Simulation summary

Calculations on the reaction Hf* + 4 F* + 2 SiBr4(g) → Hf vacancy + HfF2Br2(g) + 2 SiFBr3(g) at a top Hf atom (originally bonded to already come out onto the surface, 6.3 Å from its site, and has 6 F) on fluorinated m-HfO2(-111) with 18.3 F/nm² (in a rebuilt form of the surface, 1.31 nm² cell) with ωB97M-V//r2SCAN+rVV10 (remark: r2SCAN+rVV10 missed its lab check on which materials etch; the surface has many rebuilt forms, and lower ones may exist; the surface is metastable, as it has a lower form) yield an overall energy of reaction per atom etched of 2.24 eV.
Calculations on a free pair of neutral sulfur and thallium atoms (lowest electronic state found, relative to the separate atoms) with scalar-relativistic r2SCAN (remark: not checked against measurements; lacks spin-orbit coupling, which matters here) yield an interaction energy ΔE_int at 1 Å of 147.0 eV, an interaction energy ΔE_int at 1.1 Å of 94.42 eV, an interaction energy ΔE_int at 1.2 Å of 61.31 eV, an interaction energy ΔE_int at 1.3 Å of 39.66 eV, an interaction energy ΔE_int at 1.4 Å of 25.13 eV and an interaction energy ΔE_int at 1.5 Å of 15.28 eV.
Calculations on the gas-phase reaction AlMe2(SH) → AlMe2 + SH with a collision-limit estimate on PBE0-D3(BJ) (remark: not checked against measurements) yield an upper limit of log10 k∞ (k∞ in s⁻¹) at 200 °C of -26.7, an upper limit of log10 k∞ (k∞ in s⁻¹) at 300 °C of -19.0 and an upper limit of log10 k∞ (k∞ in s⁻¹) at 400 °C of -13.7.
Calculations on cyclo[C(C(CH)(CH3))CHCHC(CH2)CHCH]* + O* → cyclo[C(C(C)(CH3))CHCHC(CH2)CHCH]* + OH* on Ru(0001) with harmonic transition-state theory on rev-vdW-DF2 (remark: this method missed its lab check on barriers) yield a log10 of the forward rate coefficient in s⁻¹ per surface site at 200 °C, for unit coverages of the reactants of -0.9, a log10 of the forward rate coefficient in s⁻¹ per surface site at 300 °C, for unit coverages of the reactants of 1.6, a log10 of the forward rate coefficient in s⁻¹ per surface site at 400 °C, for unit coverages of the reactants of 3.4 and a 300 °C reverse rate constant per site at unit coverages, log10(k/s⁻¹) of 4.8.
Calculations on the gas-phase dissociative ionization e⁻ + CHF=CF → C2HF + F⁺ + 2 e⁻ (parent molecule: 1,2-difluorovinyl radical) with B2GP-PLYP-D3(BJ)//ωB97X-D3(BJ) (remark: not checked against measurements) yield a thermochemical reaction threshold ΔE(0 K) of 19.64 eV.
Calculations on the reaction SiBr* → Br* + Si* on Si-terminated Mo3Si(110) with rev-vdW-DF2 (remark: this method missed its lab check; the saddle is mainly another motion than the bond's breaking) yield a transition-state energy relative to the adsorbed reactant of 0.19 eV.
Calculations on wurtzite AlN containing 16.7 at.% yttrium relative to total cations ((0001) film at +1% biaxial strain, one quasi-random Al40Y8N48 cell, single domain) with r2SCAN+rVV10 yield a clamped-ion piezoelectric coefficient e33 of -0.44 C m⁻², an internal-relaxation part of the piezoelectric stress coefficient e33 of 2.41 C m⁻² and a clamped-ion elastic modulus C33 of 394 GPa.
Calculations on the TS of the ligand exchange MoF6(g) + BH3(g) → MoHF5(g) + BH2F(g) (singlet path) with ωB97X-D3(BJ) yield a Mo-F distance (breaking bond) of 1.89 Å, a Mayer bond order of the scissile molybdenum–fluorine bond of 0.69, a B-H distance (breaking bond) of 1.21 Å, a Mayer bond order of the scissile boron–hydrogen bond of 0.87, a r(Mo–H) for the bond being formed of 2.70 Å and a Mayer bond order of the forming Mo-H bond of 0.12.
Calculations on Pd3Pb2Te2 (Pmmn) (r2SCAN structure, axes a < c < b) with r2SCAN yield a Sharvin conductance per unit area through the (001) plane of 0.159 ×10¹⁵ S/m², a Sharvin conductance per unit area through the (100) plane of 0.236 ×10¹⁵ S/m², a Sharvin conductance per unit area through the (010) plane of 0.234 ×10¹⁵ S/m², a Sharvin conductance per unit area through the (110) plane of 0.242 ×10¹⁵ S/m², a Sharvin conductance per unit area through the (101) plane of 0.209 ×10¹⁵ S/m² and a Sharvin conductance per unit area through the (011) plane of 0.209 ×10¹⁵ S/m².
Calculations on a surface Zn atom (bonded to 5 O; 1.1 Å below the surface's top heavy atom; one of 6 alike) of hydroxylated wz-ZnO(0001) (5.6 μ-OH nm⁻²) with r2SCAN ΔSCF on r2SCAN+rVV10 geometries (remark: the slab has an unscreened polarization field) yield a Zn 2p3/2 XPS shift due to final-state effects, measured from the substrate's own peak of 0.36 eV.
With PBEsol, we obtain for perovskite-type SrTiO3 co-doped on the Ti sublattice with 1 Al and 1 Ta per 4 formula units (lowest arrangement found, stress-free, space group P4/m, pseudocubic axes a ≤ b ≤ c, single domain at 0 K and fixed strain) (remark: the same calculation in r2SCAN+rVV10 missed its lab check; omits the quantum motion that keeps real SrTiO3 non-polar) a dielectric constant along c between fields of ±1 MV/cm of 109, an electric-field-induced polarisation in the c direction at 1 MV/cm of 9.60 μC/cm² and a charged energy density for a c-axis field of 1 MV/cm of 3.41 J/cm³.
Calculations on gaseous Ti(C5Me5)⁺ (triplet, cation of: (pentamethylcyclopentadienyl)titanium) with ωB97M-V//ωB97X-D3(BJ) (remark: the singlet is spin-contaminated, so the true gap is probably about twice this) yield an electronic energy of the singlet state with respect to the triplet state of 0.36 eV.
With ωB97M-V//ωB97X-D3(BJ), we obtain for the gas-phase dissociation WCl5(NCO) → WCl5 + NCO (remark: not checked against measurements; far from the other functionals) a bond dissociation energy (BDE) at 0 K of 2.33 eV.
Calculations on the recoil ejection of CH from the surface of diamond(111), with one H on each top C atom (kick along the outward normal to the group CH as a whole, which has 3 C-C bonds to the surface and whose C lies 1.10 Å below the highest atom, 0.88 nm² cell at 0 K) with RPBE on r2SCAN geometries (remark: the same calculation in r2SCAN missed its lab check on differences between elements' cohesive energies) yield a single-point removal energy of neutral CH with no geometry optimization of 11.07 eV.
With r2SCAN, we obtain for Rh-site Sn at the (111) ISF in rhodium (Rh) (No. 225) (remark: not checked against measurements) a ΔE_seg (site adjacent to the fault plane, nearest position, negative = segregation favored) of -0.117 eV.
Calculations on Ti_Hf in monoclinic hafnium oxide (No. 14) (in its lowest form at each charge) with HSE06 (remark: the supercell may bias an open shell's anisotropy; not checked against measurements) yield a lowest principal value of the elastic dipole tensor for q = +1, EF = E_VBM (positive = expansive) of -10.9 eV, a second-largest principal value of the elastic dipole tensor Pij at q = +1 with the Fermi level at the valence band edge (positive sign for expansion) of -5.4 eV and a largest eigenvalue of the defect force-dipole tensor at charge +1, with the Fermi level at the valence band edge (positive when the defect expands the lattice) of -4.2 eV.
With ωB97M-V/SMD//B3LYP-D4, we obtain for aqueous Si(OSiH3)3-CH3 (before any attack on the bond shown by the dash) a Si-C Wiberg bond order (bond to the leaving group) of 0.82, an IAO partial charge of the central Si of 1.84 e, an IAO charge q(C) of the leaving atom of -0.93 e, a highest occupied orbital eigenvalue εH of -10.901 eV and an orbital energy of the possibly diffuse LUMO of 0.839 eV.
Calculations on loss of one H atom from adsorbed W(CH3)6 to the surface, forming W(CH2)(CH3)5* and H*, on Si-terminated WSi2(112) in the tetragonal phase with RPBE//rev-vdW-DF2 (remark: only an estimate, as no saddle converged; the reactant is unbound in this method, so this means little) yield a transition-state energy relative to the adsorbed reactant of 1.12 eV.
With PBEsol + Landauer transport, we obtain for the asymmetric 52.2° grain boundary (5 -11 3)/(-5 -9 7) (Σ31) in CsCl-type RuAl (remark: the same calculation in r2SCAN missed its lab check on pure metals' clean boundaries; a lower structure may exist; without spin, though a magnetic state lies lower) an AR of 1.59 fΩ m², a ⟨R⟩ for electrons impinging from the (5 -11 3) grain of 68.0 %, a ⟨R⟩ for electrons impinging from the (-5 -9 7) grain of 68.8 % and a specific Landauer conductance (per unit area) of 0.4312 ×10¹⁵ S/m².
With RPBE//r2SCAN+rVV10, we obtain for the reaction O-H* + O-ZrCl3* → (O)2ZrCl2* + HCl (later ligand exchange; following O-H* + ZrCl4 → O-ZrCl3* + HCl; the grafted Zr is bonded to one O and one OH of the surface) on amorphous SiO2 with a surface OH concentration of 4.1 per nm² (1.45 nm² cell) (remark: not checked against measurements; one patch of a glass that a learned potential made) a reaction energy ΔEr to the isolated products of 0.13 eV, a ΔEr to the adsorbed product state, prior to desorption of 0.32 eV and a product desorption energy of -0.19 eV.
With r2SCAN + T-matrix and Boltzmann transport, we obtain for B_i in zinc-blende Ge0.5Si0.5 (ordered model, charge +1, no free-carrier scattering, 1e20 defects/cm³, 300 K, relaxation-time approximation) (remark: this method missed its lab check on dopants that give free carriers; the real, disordered material conducts heat much less well) an upper cutoff frequency for 50% of the cumulative phonon thermal conductivity of 1.7 THz and a phonon mean free path at 50% cumulative thermal conductivity of 1200 nm.
Calculations on an O atom (bonded to H and C, and to Ti of the surface) of intact adsorbed iPrOH on hydroxylated anatase TiO2(001), with 4.7 terminal OH per nm² (coverage 0.78 per nm²) with PBEsol ΔSCF on r2SCAN+rVV10 geometries (remark: the real surface's full reconstruction is left out) yield a BE(O 1s) relative to E_vac of the surface prior to adsorption (single-line experimental calibration) of 538.79 eV and an EB(O 1s) − EB(substrate O 1s) of 3.10 eV.
With HSE06 on r2SCAN+rVV10 geometries, we obtain for wurtzite GaN with 33.3% Mg and 16.7% Ta on the cation sublattice (stress-free, one quasi-random Ga24Mg16Ta8N48 cell, uniform polarization reversal through the layered hexagonal structure) (remark: not checked against measurements) a polarisation switching barrier of 120.1 meV per formula unit.
Calculations on an In atom (neighbours O at 2.11, 2.12, 2.22, 2.35 and 2.37 Å; H at 1.94 Å; nearest metal In at 3.29 Å; 1.94 Å from the defect) at an O vacancy holding one H (charge +1; as H on metal; the missing O was bonded to 3 In; nearest metals In at 1.9 Å, In at 2.2 Å, In at 2.8 Å, In at 3.3 Å and In at 3.6 Å) in a-In–Ga–Zn–O with cation ratio In:Ga:Zn = 10:1:1 with r2SCAN (remark: not checked against measurements; a learned potential made the glass; without the cell's charged background, about 0.2 eV higher per unit of positive charge; with the core hole its sign may differ) yield an initial-state chemical shift of the In 1s binding energy from its mean in the defect-free film of 0.40 eV and an In 1s binding energy shift in the initial-state approximation, relative to the same atom without the defect of 0.41 eV.